[harmonic transition-state theory on rev-vdW-DF2] elementary reaction MoI4* → MoI3* + I* on Si-terminated MoSi2(112) (tetragonal phase) at a preadsorbed Si coverage of 16.9 nm⁻², 1.24 nm² cell (remark: this method missed its lab check on clean surfaces' barriers; the layer has a lower arrangement that the search missed; the surface itself rearranges; counts from the reactant's rearranged layer; may be too fast, as any rise to the separated fragments isn't counted): log10 of the reactive sticking coefficient at 300 °C = 0.0